Computed values

r2SCAN gives tetragonal Sc3HfNi4 in I4/mmm a mean net atomic charge of Sc from Bader analysis of 1.50 e, a mean net atomic charge of Hf from Bader analysis of 1.38 e and a mean net atomic charge of Ni from Bader analysis of -1.47 e.
r2SCAN gives tetragonal Zr5Fe4Ir in P4/mmm a mean net atomic charge of Zr from Bader analysis of 1.32 e, a mean net atomic charge of Fe from Bader analysis of -1.20 e and a mean net atomic charge of Ir from Bader analysis of -1.76 e.
r2SCAN predicts that Hf4ZnAlC2 in P-6m2 has a mean net atomic charge of Hf from Bader analysis of 1.61 e, a mean net atomic charge of Zn from Bader analysis of -1.03 e, a mean net atomic charge of Al from Bader analysis of -0.90 e and a mean net atomic charge of C from Bader analysis of -2.25 e.
r2SCAN predicts that Mo2C in Pbcn has a mean net atomic charge of Mo from Bader analysis of 0.79 e and a mean net atomic charge of C from Bader analysis of -1.58 e.
r²SCAN+rVV10 gives triclinic C13H14AgClN2O4S2 in P-1 a mean net atomic charge of Cl from Bader analysis of 3.29 e.
r²SCAN+U predicts that monoclinic Ni3Sb(PO4)4 in Pm has a mean net atomic charge of Ni from Bader analysis of 1.48 e, a mean net atomic charge of Sb from Bader analysis of 3.15 e, a mean net atomic charge of P from Bader analysis of 3.85 e and a mean net atomic charge of O from Bader analysis of -1.44 e.
r2SCAN predicts that orthorhombic La6Au5Ge in Immm has a mean net atomic charge of La from Bader analysis of 1.48 e, a mean net atomic charge of Au from Bader analysis of -1.44 e and a mean net atomic charge of Ge from Bader analysis of -1.63 e.
r2SCAN gives orthorhombic CsLiThO3 in Cmcm a mean net atomic charge of Cs from Bader analysis of 0.83 e, a mean net atomic charge of Li from Bader analysis of 0.88 e, a mean net atomic charge of Th from Bader analysis of 2.64 e and a mean net atomic charge of O from Bader analysis of -1.45 e.
r²SCAN+rVV10 predicts that triclinic CuC5N2H5I in P-1 has a mean net atomic charge of Cu from Bader analysis of 0.47 e, a mean net atomic charge of C from Bader analysis of 0.44 e, a mean net atomic charge of N from Bader analysis of -1.30 e, a mean net atomic charge of H from Bader analysis of 0.08 e and a mean net atomic charge of I from Bader analysis of -0.45 e.
r2SCAN gives monoclinic Mg2PdZn2 in C2/c a mean net atomic charge of Mg from Bader analysis of 1.55 e, a mean net atomic charge of Pd from Bader analysis of -1.79 e and a mean net atomic charge of Zn from Bader analysis of -0.65 e.
r2SCAN predicts that tetragonal Hf2VSi2 in P4/mbm has a mean net atomic charge of Hf from Bader analysis of 1.35 e, a mean net atomic charge of V from Bader analysis of 0.55 e and a mean net atomic charge of Si from Bader analysis of -1.62 e.
r2SCAN predicts that tetragonal LaPd2Sb2 in P4/nmm has a mean net atomic charge of La from Bader analysis of 1.62 e, a mean net atomic charge of Pd from Bader analysis of -0.71 e and a mean net atomic charge of Sb from Bader analysis of -0.10 e.